Relaxed structures from a DFT study of interstitial F at the Σ9 (221)[1-10] symmetric tilt grain boundary in fluorite CoSi2

They can include metastable forms and reference structures, such as a clean host or a free molecule. Learned potentials proposed many of the starting structures, and made any amorphous part.

A slab (84 Co, 1 F and 168 Si atoms), relaxed in r2SCAN with the first 42 atoms held:
253
Lattice="11.276 0 0 0 11.276 0 0 0 37.57" pbc="T T F"
Si 0.838 6.887 16.794
Si 4.597 6.887 16.794
Si 8.356 6.887 16.794
Si 2.748 1.218 16.913
Si 6.507 1.218 16.913
Si 10.266 1.218 16.913
Co 0.875 2.453 17.428
Co 4.633 2.453 17.428
Co 8.392 2.453 17.428
Si 2.754 3.601 17.701
Si 6.513 3.601 17.701
Si 10.271 3.601 17.701
Si 0.875 9.292 17.97
Si 4.634 9.292 17.97
Si 8.392 9.292 17.97
Co 2.731 10.625 18.199
Co 6.49 10.625 18.199
Co 10.249 10.625 18.199
Si 0.838 0.519 18.541
Si 4.596 0.519 18.541
Si 8.355 0.519 18.541
Si 1.045 6.157 19.025
Si 4.804 6.157 19.025
Si 8.562 6.157 19.025
Co 2.91 4.987 19.367
Co 6.669 4.987 19.367
Co 10.427 4.987 19.367
Si 1.008 3.654 19.596
Si 4.766 3.654 19.596
Si 8.525 3.654 19.596
Si 2.888 9.239 19.865
Si 6.646 9.239 19.865
Si 10.405 9.239 19.865
Co 1.008 8.091 20.138
Co 4.767 8.091 20.138
Co 8.525 8.091 20.138
Si 2.893 6.856 20.653
Si 6.652 6.856 20.653
Si 10.41 6.856 20.653
Si 1.044 1.249 20.772
Si 4.803 1.249 20.772
Si 8.562 1.249 20.772
Si 2.747 5.024 6.491
Si 6.506 5.024 6.491
Si 10.265 5.024 6.491
Co 0.867 6.327 6.803
Co 4.626 6.327 6.803
Co 8.385 6.327 6.803
Si 2.747 7.514 7.316
Si 6.506 7.515 7.316
Si 10.264 7.515 7.316
Si 0.867 1.932 7.374
Si 4.626 1.932 7.374
Si 8.384 1.932 7.374
Co 2.746 3.149 7.702
Co 6.504 3.149 7.702
Co 10.263 3.149 7.702
Si 0.866 4.425 8.098
Si 4.625 4.425 8.098
Si 8.384 4.425 8.098
Si 2.746 10.045 8.156
Si 6.504 10.045 8.156
Si 10.263 10.045 8.156
Co 0.866 11.248 8.527
Co 4.625 11.248 8.527
Co 8.383 11.248 8.527
Si 6.504 1.25 8.993
Si 10.263 1.25 8.993
Si 2.745 1.25 8.993
Si 0.868 6.908 9.007
Si 4.627 6.908 9.007
Si 8.386 6.908 9.007
Co 2.748 8.148 9.487
Co 6.506 8.147 9.487
Co 10.265 8.148 9.487
Si 2.745 3.778 9.895
Si 6.504 3.778 9.895
Si 10.262 3.777 9.895
Si 0.867 9.398 9.898
Si 4.625 9.398 9.897
Si 8.384 9.398 9.897
Co 0.865 5.031 10.329
Co 4.624 5.031 10.329
Co 8.383 5.031 10.329
Si 0.863 0.62 10.741
Si 4.622 0.62 10.741
Si 8.381 0.62 10.741
Si 2.743 6.264 10.802
Si 6.502 6.264 10.803
Si 10.261 6.264 10.802
Co 2.742 1.88 11.198
Co 6.5 1.88 11.198
Co 10.259 1.88 11.198
Si 0.861 3.137 11.651
Si 4.62 3.137 11.652
Si 8.378 3.137 11.652
Si 2.74 8.77 11.697
Si 6.499 8.77 11.697
Si 10.258 8.77 11.697
Co 0.862 10.028 12.105
Co 4.62 10.028 12.105
Co 8.379 10.028 12.105
Si 2.741 0.001 12.517
Si 6.499 0.001 12.517
Si 10.258 0.001 12.517
Si 0.86 5.641 12.553
Si 4.619 5.641 12.553
Si 8.377 5.641 12.553
Co 2.738 6.887 13.025
Co 6.497 6.887 13.026
Co 10.255 6.887 13.025
Si 2.738 2.519 13.41
Si 6.497 2.519 13.41
Si 10.255 2.519 13.41
Si 0.857 8.155 13.439
Si 4.616 8.155 13.439
Si 8.374 8.155 13.439
Co 0.857 3.772 13.885
Co 4.615 3.772 13.885
Co 8.374 3.772 13.885
Si 0.859 10.637 14.316
Si 4.617 10.637 14.316
Si 8.376 10.637 14.316
Si 2.734 5.017 14.364
Si 6.493 5.017 14.365
Si 10.251 5.017 14.364
Co 2.738 0.627 14.717
Co 6.497 0.627 14.717
Co 10.255 0.627 14.717
Si 0.858 1.861 15.166
Si 4.617 1.861 15.167
Si 8.375 1.861 15.167
Si 2.726 7.503 15.214
Si 6.485 7.503 15.214
Si 10.244 7.503 15.214
Co 0.851 8.763 15.686
Co 4.61 8.763 15.686
Co 8.369 8.763 15.686
Si 2.732 10.016 16.049
Si 6.491 10.016 16.049
Si 10.25 10.016 16.049
Si 0.854 4.339 16.059
Si 4.613 4.339 16.059
Si 8.372 4.339 16.059
Co 2.721 5.629 16.665
Co 6.481 5.629 16.666
Co 10.24 5.629 16.666
Co 2.922 11.267 20.896
Co 6.68 11.267 20.898
Co 10.438 11.266 20.9
Si 2.911 4.375 21.516
Si 6.669 4.377 21.518
Si 10.424 4.376 21.516
Si 1.031 9.977 21.511
Si 4.789 9.977 21.506
Si 8.549 9.976 21.507
Co 1.032 3.126 21.875
Co 4.792 3.124 21.879
Co 8.55 3.124 21.882
Si 2.917 1.863 22.356
Si 6.676 1.865 22.352
Si 10.436 1.863 22.356
Si 1.027 7.501 22.399
Si 4.787 7.496 22.4
Si 8.543 7.496 22.4
Co 2.908 6.263 22.844
Co 10.424 6.265 22.847
Co 6.666 6.261 22.851
Si 1.029 5.002 23.236
Si 2.913 10.658 23.201
Si 6.673 10.653 23.2
Si 10.431 10.655 23.205
Si 4.787 4.995 23.259
Si 8.548 4.997 23.261
Co 1.035 9.41 23.69
Co 4.793 9.408 23.68
Co 8.552 9.406 23.68
Si 1.037 2.515 24.116
Si 4.795 2.514 24.124
Si 8.554 2.513 24.128
Si 2.916 8.152 24.154
Si 6.673 8.152 24.158
Si 10.429 8.152 24.163
Co 2.914 1.249 24.545
Co 6.674 1.247 24.541
Co 10.437 1.248 24.547
Si 4.795 0.004 25.005
Si 8.554 0.002 25.008
Si 2.921 5.636 25.042
Si 10.426 5.641 25.047
Si 1.037 11.271 25.031
Si 6.674 5.628 25.052
Co 1.036 4.396 25.438
Co 4.79 4.379 25.473
Co 8.56 4.38 25.476
Si 2.922 3.119 25.892
Si 6.676 3.129 25.873
Si 10.429 3.121 25.887
Si 1.037 8.771 25.916
Si 4.797 8.765 25.91
Si 8.556 8.766 25.913
Co 2.919 7.508 26.364
Co 6.677 7.508 26.37
Co 10.437 7.512 26.379
Si 2.923 0.636 26.758
Si 6.68 0.625 26.765
Si 10.428 0.636 26.762
Si 4.802 6.247 26.837
Si 8.554 6.25 26.842
Si 1.041 6.258 26.825
Co 4.797 10.665 27.23
Co 8.562 10.664 27.229
Co 1.038 10.652 27.264
Si 1.041 3.761 27.567
Si 2.923 9.407 27.648
Si 4.786 3.752 27.685
Si 8.571 3.75 27.687
Si 6.683 9.406 27.662
Si 10.435 9.396 27.683
Co 2.881 2.501 28.131
Co 6.681 2.508 28.069
Co 10.477 2.506 28.124
Si 1.042 1.205 28.524
Si 4.794 1.287 28.521
Si 8.565 1.283 28.539
Si 2.921 6.877 28.566
Si 6.68 6.879 28.578
Si 10.442 6.878 28.58
Co 1.047 5.561 29.045
Co 4.799 5.609 29.066
Co 8.56 5.606 29.07
Si 6.68 4.387 29.415
Si 8.549 10.052 29.445
Si 2.961 4.43 29.503
Si 10.404 4.437 29.503
Si 4.819 10.039 29.453
Si 1.034 10.118 29.529
Co 1.037 3.097 29.797
Co 2.901 8.804 29.834
Co 6.687 8.783 29.857
Co 10.465 8.781 29.888
Si 1.057 7.544 30.135
Si 4.782 7.591 30.19
Si 8.572 7.578 30.202
Si 6.681 1.863 30.274
Si 2.928 1.932 30.37
Si 10.426 1.925 30.355
Co 4.745 0.699 30.689
Co 8.603 0.71 30.732
Si 6.675 10.723 31.034
Si 2.976 10.631 31.102
Si 10.323 10.61 31.085
F 2.459 10.559 32.618

A slab (84 Co and 168 Si atoms), relaxed in r2SCAN with the first 42 atoms held:
252
Lattice="11.276 0 0 0 11.276 0 0 0 37.57" pbc="T T F"
Si 0.838 6.887 16.794
Si 4.597 6.887 16.794
Si 8.356 6.887 16.794
Si 2.748 1.218 16.913
Si 6.507 1.218 16.913
Si 10.266 1.218 16.913
Co 0.875 2.453 17.428
Co 4.633 2.453 17.428
Co 8.392 2.453 17.428
Si 2.754 3.601 17.701
Si 6.513 3.601 17.701
Si 10.271 3.601 17.701
Si 0.875 9.292 17.97
Si 4.634 9.292 17.97
Si 8.392 9.292 17.97
Co 2.731 10.625 18.199
Co 6.49 10.625 18.199
Co 10.249 10.625 18.199
Si 0.838 0.519 18.541
Si 4.596 0.519 18.541
Si 8.355 0.519 18.541
Si 1.045 6.157 19.025
Si 4.804 6.157 19.025
Si 8.562 6.157 19.025
Co 2.91 4.987 19.367
Co 6.669 4.987 19.367
Co 10.427 4.987 19.367
Si 1.008 3.654 19.596
Si 4.766 3.654 19.596
Si 8.525 3.654 19.596
Si 2.888 9.239 19.865
Si 6.646 9.239 19.865
Si 10.405 9.239 19.865
Co 1.008 8.091 20.138
Co 4.767 8.091 20.138
Co 8.525 8.091 20.138
Si 2.893 6.856 20.653
Si 6.652 6.856 20.653
Si 10.41 6.856 20.653
Si 1.044 1.249 20.772
Si 4.803 1.249 20.772
Si 8.562 1.249 20.772
Si 2.748 5.024 6.491
Si 6.506 5.024 6.491
Si 10.265 5.024 6.491
Co 0.867 6.327 6.803
Co 4.626 6.327 6.803
Co 8.385 6.327 6.803
Si 2.747 7.514 7.316
Si 6.506 7.515 7.316
Si 10.264 7.514 7.316
Si 0.867 1.931 7.374
Si 4.626 1.931 7.374
Si 8.385 1.931 7.374
Co 2.746 3.149 7.702
Co 6.505 3.149 7.702
Co 10.263 3.149 7.702
Si 0.867 4.425 8.098
Si 4.625 4.425 8.098
Si 8.384 4.425 8.098
Si 2.746 10.045 8.156
Si 6.505 10.045 8.156
Si 10.263 10.045 8.156
Co 0.866 11.248 8.527
Co 4.625 11.248 8.527
Co 8.383 11.248 8.527
Si 2.746 1.25 8.993
Si 6.504 1.25 8.993
Si 10.263 1.25 8.993
Si 0.868 6.908 9.007
Si 4.627 6.908 9.007
Si 8.386 6.908 9.007
Co 2.748 8.147 9.487
Co 6.506 8.147 9.487
Co 10.265 8.148 9.487
Si 2.745 3.777 9.895
Si 6.504 3.777 9.894
Si 10.263 3.777 9.895
Si 0.867 9.398 9.897
Si 4.625 9.398 9.897
Si 8.384 9.398 9.897
Co 0.865 5.031 10.329
Co 4.624 5.031 10.329
Co 8.383 5.031 10.329
Si 0.864 0.619 10.741
Si 4.622 0.619 10.741
Si 8.381 0.619 10.741
Si 2.743 6.264 10.802
Si 6.502 6.264 10.803
Si 10.261 6.264 10.802
Co 2.742 1.88 11.198
Co 6.5 1.88 11.198
Co 10.259 1.88 11.198
Si 0.861 3.137 11.651
Si 4.62 3.137 11.652
Si 8.379 3.137 11.652
Si 2.74 8.77 11.697
Si 6.499 8.77 11.697
Si 10.258 8.77 11.697
Co 0.862 10.028 12.105
Co 4.62 10.028 12.105
Co 8.379 10.028 12.105
Si 2.741 0.001 12.517
Si 6.499 0.001 12.517
Si 10.258 0.001 12.517
Si 0.86 5.641 12.553
Si 4.619 5.641 12.553
Si 8.377 5.641 12.553
Co 2.738 6.886 13.025
Co 6.497 6.886 13.026
Co 10.255 6.886 13.025
Si 2.738 2.519 13.41
Si 6.497 2.519 13.41
Si 10.255 2.519 13.41
Si 0.857 8.155 13.439
Si 4.616 8.155 13.439
Si 8.374 8.155 13.439
Co 0.857 3.771 13.885
Co 4.615 3.772 13.885
Co 8.374 3.772 13.885
Si 0.859 10.637 14.316
Si 4.617 10.637 14.316
Si 8.376 10.637 14.316
Si 2.734 5.017 14.364
Si 6.493 5.017 14.365
Si 10.251 5.017 14.364
Co 2.738 0.627 14.717
Co 6.497 0.627 14.717
Co 10.255 0.627 14.717
Si 0.858 1.861 15.167
Si 4.617 1.861 15.167
Si 8.375 1.861 15.167
Si 2.726 7.503 15.214
Si 6.485 7.503 15.214
Si 10.244 7.503 15.214
Co 0.851 8.763 15.686
Co 4.61 8.763 15.686
Co 8.369 8.763 15.686
Si 2.732 10.016 16.049
Si 6.491 10.016 16.049
Si 10.25 10.016 16.049
Si 0.854 4.339 16.059
Si 4.613 4.339 16.06
Si 8.372 4.339 16.059
Co 2.721 5.629 16.665
Co 6.481 5.629 16.666
Co 10.24 5.629 16.665
Co 2.921 11.267 20.897
Co 6.68 11.267 20.897
Co 10.438 11.267 20.899
Si 2.912 4.376 21.516
Si 6.668 4.377 21.519
Si 10.425 4.376 21.516
Si 1.031 9.976 21.511
Si 4.789 9.977 21.506
Si 8.549 9.977 21.506
Co 1.033 3.125 21.875
Co 4.791 3.124 21.881
Co 8.55 3.124 21.882
Si 2.917 1.863 22.356
Si 6.676 1.864 22.352
Si 10.437 1.863 22.357
Si 1.027 7.501 22.4
Si 4.787 7.496 22.4
Si 8.543 7.496 22.4
Co 2.908 6.264 22.845
Co 10.423 6.264 22.846
Co 6.666 6.261 22.851
Si 1.03 5.003 23.236
Si 2.913 10.656 23.204
Si 6.673 10.653 23.2
Si 10.432 10.655 23.204
Si 4.787 4.997 23.259
Si 8.548 4.997 23.26
Co 1.035 9.409 23.69
Co 4.793 9.407 23.678
Co 8.553 9.408 23.678
Si 1.037 2.515 24.117
Si 4.796 2.514 24.128
Si 8.554 2.513 24.128
Si 2.916 8.152 24.16
Si 6.672 8.153 24.158
Si 10.429 8.152 24.161
Co 2.913 1.248 24.546
Co 6.675 1.247 24.54
Co 10.437 1.247 24.547
Si 4.796 0.002 25.01
Si 8.553 0.002 25.011
Si 2.922 5.641 25.045
Si 10.426 5.642 25.045
Si 1.038 11.27 25.031
Si 6.675 5.63 25.052
Co 1.037 4.397 25.436
Co 4.791 4.381 25.474
Co 8.56 4.38 25.475
Si 2.923 3.121 25.885
Si 6.676 3.128 25.874
Si 10.43 3.121 25.887
Si 1.037 8.773 25.918
Si 4.796 8.769 25.911
Si 8.556 8.769 25.911
Co 2.918 7.513 26.374
Co 6.677 7.512 26.368
Co 10.435 7.513 26.375
Si 2.925 0.634 26.762
Si 6.678 0.624 26.765
Si 10.429 0.634 26.762
Si 1.039 6.259 26.825
Si 4.802 6.252 26.838
Si 8.553 6.252 26.839
Co 4.795 10.665 27.232
Co 8.562 10.665 27.232
Co 1.041 10.65 27.265
Si 1.04 3.76 27.565
Si 4.787 3.752 27.686
Si 8.569 3.751 27.686
Si 2.924 9.396 27.682
Si 6.68 9.406 27.665
Si 10.436 9.396 27.682
Co 2.883 2.505 28.121
Co 6.679 2.508 28.075
Co 10.475 2.505 28.123
Si 1.043 1.206 28.524
Si 4.794 1.282 28.542
Si 8.565 1.282 28.542
Si 2.919 6.883 28.575
Si 6.678 6.886 28.576
Si 10.438 6.882 28.575
Co 1.041 5.56 29.043
Co 4.798 5.612 29.064
Co 8.559 5.611 29.067
Si 6.679 4.394 29.41
Si 4.81 10.055 29.445
Si 8.548 10.053 29.445
Si 2.96 4.434 29.497
Si 10.4 4.436 29.5
Si 1.04 10.123 29.534
Co 1.04 3.095 29.795
Co 2.892 8.785 29.888
Co 6.679 8.789 29.862
Co 10.466 8.783 29.888
Si 1.042 7.529 30.14
Si 4.793 7.585 30.201
Si 8.567 7.584 30.202
Si 6.68 1.861 30.268
Si 2.938 1.938 30.354
Si 10.425 1.93 30.354
Co 4.756 0.711 30.74
Co 8.603 0.709 30.739
Si 6.68 10.711 31.047
Si 3.032 10.615 31.084
Si 10.329 10.615 31.084

A slab (84 Co, 1 F and 168 Si atoms), relaxed in r2SCAN with the first 42 atoms held:
253
Lattice="11.276 0 0 0 11.276 0 0 0 37.57" pbc="T T F"
Si 0.838 6.887 16.794
Si 4.597 6.887 16.794
Si 8.356 6.887 16.794
Si 2.748 1.218 16.913
Si 6.507 1.218 16.913
Si 10.266 1.218 16.913
Co 0.875 2.453 17.428
Co 4.633 2.453 17.428
Co 8.392 2.453 17.428
Si 2.754 3.601 17.701
Si 6.513 3.601 17.701
Si 10.271 3.601 17.701
Si 0.875 9.292 17.97
Si 4.634 9.292 17.97
Si 8.392 9.292 17.97
Co 2.731 10.625 18.199
Co 6.49 10.625 18.199
Co 10.249 10.625 18.199
Si 0.838 0.519 18.541
Si 4.596 0.519 18.541
Si 8.355 0.519 18.541
Si 1.045 6.157 19.025
Si 4.804 6.157 19.025
Si 8.562 6.157 19.025
Co 2.91 4.987 19.367
Co 6.669 4.987 19.367
Co 10.427 4.987 19.367
Si 1.008 3.654 19.596
Si 4.766 3.654 19.596
Si 8.525 3.654 19.596
Si 2.888 9.239 19.865
Si 6.646 9.239 19.865
Si 10.405 9.239 19.865
Co 1.008 8.091 20.138
Co 4.767 8.091 20.138
Co 8.525 8.091 20.138
Si 2.893 6.856 20.653
Si 6.652 6.856 20.653
Si 10.41 6.856 20.653
Si 1.044 1.249 20.772
Si 4.803 1.249 20.772
Si 8.562 1.249 20.772
Si 2.748 5.024 6.491
Si 6.506 5.024 6.491
Si 10.265 5.024 6.491
Co 0.867 6.328 6.803
Co 4.626 6.328 6.803
Co 8.385 6.328 6.803
Si 2.747 7.515 7.315
Si 6.506 7.515 7.316
Si 10.265 7.515 7.316
Si 0.867 1.932 7.374
Si 4.626 1.932 7.374
Si 8.385 1.932 7.374
Co 2.746 3.15 7.702
Co 6.505 3.15 7.702
Co 10.263 3.15 7.702
Si 0.867 4.425 8.098
Si 4.625 4.426 8.098
Si 8.384 4.425 8.098
Si 2.746 10.045 8.156
Si 6.505 10.045 8.155
Si 10.263 10.045 8.155
Co 0.866 11.248 8.526
Co 4.625 11.248 8.526
Co 8.383 11.248 8.526
Si 6.504 1.25 8.993
Si 10.263 1.25 8.993
Si 2.746 1.25 8.993
Si 0.868 6.908 9.006
Si 4.627 6.908 9.007
Si 8.386 6.908 9.007
Co 2.748 8.148 9.487
Co 6.506 8.148 9.487
Co 10.265 8.148 9.487
Si 2.745 3.778 9.894
Si 6.504 3.778 9.894
Si 10.263 3.778 9.894
Si 0.867 9.398 9.897
Si 4.625 9.398 9.897
Si 8.384 9.398 9.897
Co 0.865 5.031 10.329
Co 4.624 5.031 10.329
Co 8.383 5.031 10.329
Si 0.863 0.62 10.74
Si 4.622 0.62 10.74
Si 8.381 0.62 10.74
Si 2.744 6.264 10.802
Si 6.502 6.264 10.802
Si 10.261 6.264 10.802
Co 2.742 1.88 11.198
Co 6.5 1.88 11.197
Co 10.259 1.88 11.197
Si 0.861 3.137 11.651
Si 4.62 3.137 11.651
Si 8.379 3.137 11.651
Si 2.74 8.77 11.697
Si 6.499 8.77 11.697
Si 10.258 8.77 11.697
Co 0.862 10.029 12.105
Co 4.62 10.028 12.105
Co 8.379 10.028 12.105
Si 2.741 0.001 12.517
Si 6.499 0.001 12.517
Si 10.258 0.001 12.517
Si 0.86 5.641 12.553
Si 4.619 5.641 12.553
Si 8.377 5.641 12.553
Co 2.738 6.887 13.025
Co 6.497 6.887 13.025
Co 10.256 6.887 13.025
Si 2.738 2.519 13.41
Si 6.497 2.519 13.409
Si 10.255 2.519 13.409
Si 0.857 8.155 13.439
Si 4.616 8.155 13.439
Si 8.374 8.155 13.439
Co 0.857 3.771 13.884
Co 4.615 3.771 13.885
Co 8.374 3.772 13.885
Si 0.859 10.637 14.316
Si 4.618 10.638 14.316
Si 8.376 10.637 14.316
Si 2.734 5.017 14.364
Si 6.492 5.017 14.364
Si 10.251 5.017 14.364
Co 2.738 0.627 14.717
Co 6.497 0.627 14.717
Co 10.255 0.627 14.717
Si 0.858 1.861 15.167
Si 4.617 1.861 15.167
Si 8.375 1.861 15.167
Si 2.726 7.503 15.214
Si 6.485 7.503 15.214
Si 10.244 7.503 15.214
Co 0.851 8.763 15.686
Co 4.61 8.763 15.686
Co 8.369 8.763 15.686
Si 2.732 10.016 16.049
Si 6.491 10.016 16.049
Si 10.25 10.016 16.049
Si 0.855 4.339 16.059
Si 4.613 4.339 16.059
Si 8.371 4.339 16.059
Co 2.723 5.628 16.663
Co 6.48 5.628 16.666
Co 10.239 5.628 16.664
Co 2.92 11.268 20.904
Co 6.681 11.269 20.892
Co 10.439 11.267 20.897
Si 2.907 4.374 21.517
Si 6.668 4.374 21.517
Si 10.428 4.377 21.519
Si 1.031 9.976 21.51
Si 4.788 9.979 21.501
Si 8.549 9.977 21.503
Co 1.032 3.125 21.879
Co 4.789 3.122 21.877
Co 8.552 3.125 21.881
Si 6.677 1.866 22.348
Si 2.915 1.864 22.364
Si 10.437 1.864 22.355
Si 1.025 7.498 22.401
Si 4.785 7.493 22.395
Si 8.545 7.494 22.399
Co 2.905 6.261 22.844
Co 6.666 6.258 22.848
Co 10.425 6.262 22.851
Si 4.785 4.996 23.245
Si 2.913 10.663 23.211
Si 6.673 10.657 23.196
Si 10.431 10.656 23.203
Si 1.028 4.995 23.269
Si 8.549 4.995 23.266
Co 1.035 9.411 23.687
Co 4.794 9.407 23.667
Co 8.552 9.408 23.674
Si 1.033 2.519 24.125
Si 4.792 2.519 24.122
Si 8.558 2.516 24.129
Si 6.674 8.153 24.148
Si 2.913 8.153 24.153
Si 10.43 8.153 24.159
Co 6.676 1.255 24.535
Co 10.435 1.25 24.547
Co 2.913 1.26 24.566
Si 1.035 0 25.022
Si 4.795 0.002 24.991
Si 8.557 0.001 25.004
Si 2.902 5.638 25.042
Si 6.678 5.623 25.045
Si 10.437 5.633 25.054
Co 1.041 4.374 25.484
Co 4.778 4.389 25.454
Co 8.561 4.375 25.485
Si 2.902 3.113 25.937
Si 6.678 3.128 25.872
Si 10.436 3.118 25.905
Si 1.039 8.774 25.918
Si 4.798 8.75 25.887
Si 8.556 8.771 25.905
Co 2.919 7.509 26.365
Co 6.681 7.503 26.357
Co 10.434 7.517 26.37
Si 2.908 0.642 26.782
Si 6.678 0.634 26.75
Si 10.436 0.619 26.761
Si 1.035 6.254 26.83
Si 4.802 6.262 26.828
Si 8.563 6.253 26.838
Co 4.796 10.639 27.193
Co 1.045 10.664 27.245
Co 8.553 10.667 27.228
Si 4.764 3.766 27.589
Si 6.682 9.398 27.643
Si 1.03 3.76 27.686
Si 8.569 3.756 27.699
Si 2.915 9.396 27.664
Si 10.44 9.405 27.678
Co 6.639 2.531 28.084
Co 10.465 2.466 28.128
Co 2.895 2.489 28.24
Si 4.827 1.2 28.461
Si 8.508 1.265 28.537
Si 1.045 1.226 28.58
Si 2.923 6.907 28.571
Si 6.684 6.886 28.565
Si 10.435 6.909 28.582
Co 1.036 5.608 29.048
Co 4.802 5.606 29.052
Co 8.579 5.621 29.065
Si 4.819 10.051 29.414
Si 8.539 10.062 29.442
Si 6.722 4.447 29.476
Si 10.444 4.406 29.463
Si 2.91 4.487 29.48
Si 1.038 10.127 29.492
Co 4.811 3.139 29.796
Co 6.678 8.785 29.836
Co 2.892 8.82 29.887
Co 10.473 8.823 29.901
Si 1.05 7.542 30.167
Si 4.792 7.595 30.17
Si 8.571 7.596 30.202
Si 6.695 1.877 30.322
Si 10.2 2.004 30.263
Si 2.924 1.924 30.446
Co 4.782 0.727 30.686
Co 8.543 0.699 30.777
Si 6.65 10.682 31.035
Si 3.092 10.635 31.071
Si 10.306 10.658 31.086
F 1.857 2.399 31.561
